Computed values

| Formula | Symmetry | Case | Method | Remark | Result | measured |
|---|---|---|---|---|---|---|
| LiCrGe$_2$O$_6$ | C2/c | (001)-oriented surface, 10.2-Å-thick slab | HSE06 | - | IP 7.1 eV | - |
| Ba$_3$NbTi$_2$O$_9$ (barium niobium titanium oxide) | P$\bar{3}$m1 | neutral Nb-on-Ba antisite (NbBa) (site 1 of 2), 30-site supercell, all Δμ = 0 relative to the elemental phases | PBEsol | - | defect formation enthalpy ΔH$_f$ 5.3 eV | - |
| Rh$_2$CuAl intermetallic | Fm$\bar{3}$m | (110)-oriented surface, 4.2-Å-thick slab | rev-vdW-DF2 | doubtful: it includes the strain energy of another functional's geometry | surface formation energy 2.2 J/m² | - |
| In$_3$Ga$_2$Sn$_2$ intermetallic | C2/m | (110)-oriented surface, 9.1-Å-thick slab | OFR2 | - | near-Fermi-level density of states (DOS, window half-width ≈ 0.2 eV) 0.404 states/eV per atom | - |
| V$_4$W$_5$ intermetallic | C2/m | (010)-oriented surface, 8.6-Å-thick slab | HSE06 | - | computed band gap 0.0 eV | - |
| Rh$_5$Ge$_7$ (rhodium germanide) | I4mm | substitutional As impurity at the Ge site (AsGe) (site 1 of 3), 1/21 substitution | r2SCAN+SOC | doubtful: it includes the strain energy of another functional's geometry | substitutional energy -0.3 eV | - |
| ordered Hf$_{0.5}$Ti$_{0.5}$Ir$_2$Ga | Cmmm | - | SOGGA | - | near-Fermi-level density of states (DOS, window half-width ≈ 0.4 eV) 0.257 states/eV per atom; highest phonon frequency at q = 0 for the cell used in the calculation 290.8 cm^-1; excess enthalpy over a mechanical mixture of I4/mmm TiIr$_2$Ga and I4/mmm HfIr$_2$Ga 8.432 meV/atom | - |
| monoclinic LaVO$_4$ | - | substitutional Ti impurity at the vanadium site (Ti$_\text{V}$), 1/4 substitution | r2SCAN+D3(BJ)-ATM | - | M$_{tot}$ per cell 1 μB; largest local magnetic moment (spin contribution) 0.618 μB | - |
| ordered Sc$_{0.4}$In$_{0.6}$N | R3m | - | PBEsol | without LO-TO splitting | highest phonon wavenumber at q = 0 (without LO–TO splitting) 657 cm^-1 | - |
| NiZrGeAs | P4/nmm | - | PBEsol+DMFT | - | largest persistent d-electron local moment in the paramagnet 0.136 μB; max. d-shell μ$_{inst}$ 0.979 μB | - |
| HfTi4W | Cmmm | - | r2SCAN-L | - | enthalpy of formation 0.1 eV atom⁻¹ | - |
| rutile RuO$_2$ | - | substitutional N impurity at the O site (NO), 12.5% N doping | PBEsol | - | near-Fermi-level density of states (DOS, window half-width ≈ 0.4 eV) 0.674 states/eV per atom | - |
| BaAg2SnS2Se2 | C2 | (100) surface, 4.1 Å film | HSE06 | - | ⟨d$_{NN}$⟩ 2.542 Å; vertical distance between the film's topmost and bottommost nuclei 2.917 Å; minimum distance between any two atoms 2.417 Å | - |
| BaCaGe (barium calcium germanide) | Pnma | (100)-oriented surface, 12.7-Å-thick slab | r2SCAN+SOC | doubtful: it includes the strain energy of another functional's geometry | surface formation energy 0.9 J/m² | - |
| Zr3Al2O | P4132 | (001) surface, 3.7 Å film | r²SCAN | - | surface formation energy 2.0 J/m² | - |
| RhCo$_2$Al$_3$ intermetallic | P4/mmm | - | HSEsol | - | near-Fermi-level density of states (DOS, window half-width ≈ 0.2 eV) 0.254 states/eV per atom; spin polarization P close to the Fermi level 26.27 %; largest local magnetic moment (spin contribution) 0.875 μB | - |
| Cs$_2$HOCl | - | (010) film, thickness: approx. 9 Å, indexing: ordered cell, substitution: Tl for outermost Cs | PBEsol | - | vertical height h between the lowest and highest atoms 8.582 Å; minimum distance d$_{min}$ from a substitution site to any atom in the rest of the slab 2.524 Å | - |
| AuCu4 | Immm | (010) surface, 5.3 Å film | BEEF-vdW | - | near-Fermi-level density of states (DOS, window half-width ≈ 0.2 eV) 0.295 states/eV per atom | - |
| CaNbB$_4$ (calcium niobium boride) | - | (11-20) film, thickness ≈ 8 Å | r²SCAN | - | near-Fermi-level density of states (DOS, window half-width ≈ 0.2 eV) 0.371 states/eV per atom | - |
| Ta$_6$NbWC$_8$ (tantalum niobium tungsten carbide) | Immm | neutral Ta-site vacancy (VTa) (site 3 of 3), 32-site supercell | TM | - | near-Fermi-level density of states (DOS, window half-width ≈ 0.4 eV) 0.321 states/eV per atom | - |
| cubic SrTiO3 | Pm-3m | Mo substituting for Ti, 1 in 8 | DD-r2SCANH | - | computed maximum gap around the Fermi energy 1.791 eV; computed HOMO-LUMO gap 0.000 eV | undoped SrTiO3 (Pm-3m): band gap = 3.2 eV (bulk) |
| ZrPd4Zn5 | P4/mmm | - | HSE06 | doubtful: it includes the strain energy of another functional's geometry | enthalpy of formation -0.6 eV atom⁻¹ | - |
| CuBSSe | I2$_1$2$_1$2$_1$ | substitutional Si impurity at the B site (SiB), 1/10 substitution | HSE06 | - | computed maximum gap around the Fermi energy 2.339 eV; computed HOMO-LUMO gap 0.000 eV | - |
| ScSbO$_4$ | I4$_1$md | substitutional Ge impurity at the Sb site (GeSb), 1/4 substitution | PBEsol | - | substitutional energy 1.3 eV | - |
| Ag2GeS3 | Imm2 | (100) surface, 7.6 Å film | r²SCAN | - | surface formation energy 0.2 J/m² | - |
| BaCo2Ga5 | Immm | - | PET-OMat-S (machine-learned potential) | - | enthalpy of formation -0.3 eV atom⁻¹ | - |
| Y6NiI10 | P-1 | Te substituting for I (site 2 of 5), 5% Te | HSE06 | - | unit cell dimension a 7.646 Å; b lattice parameter 9.639 Å; c-axis length 9.643 Å; ⟨d$_{NN}$⟩ (dopant site, 3-fold coordination) 3.017 Å; change in average atomic volume -0.230 % | - |
| InBi intermetallic | P4/nmm | (101)-oriented surface, 3.5-Å-thick slab | vdW-DF3-opt1 | - | vacuum work function 4.4 eV | - |
| Ta$_4$Nb$_3$N$_7$ (tantalum niobium nitride) | P$\bar{6}$m2 | substitutional O impurity at the N site (ON) (site 3 of 4), 14.3% O doping | r²SCAN | - | unit cell dimension a 2.935 Å; c-axis length 20.46 Å; ⟨d$_{NN}$⟩ (dopant site, 6-fold coordination) 2.321 Å; change in average atomic volume 0.819 % | - |
| La$_2$RhSi$_3$ (lanthanum rhodium silicide) | P6/mmm | neutral Si self-interstitial (Si$_\text{i}$), 24-site supercell, all Δμ = 0 relative to the elemental phases | r²SCAN | - | defect formation enthalpy ΔH$_f$ 1.6 eV | - |
| GaAl4P4As | Imm2 | (100) surface, 7.8 Å film | HSE06 | - | ⟨d$_{NN}$⟩ 2.340 Å; vertical distance between the film's topmost and bottommost nuclei 6.520 Å; minimum distance between any two atoms 2.317 Å | - |
| CaPd$_4$P$_2$ (calcium palladium phosphide) | P4$_2$/mnm | substitutional La impurity at the Ca site (LaCa), 25% La doping | HSE06 | - | near-Fermi-level density of states (DOS, window half-width ≈ 0.4 eV) 0.336 states/eV per atom | - |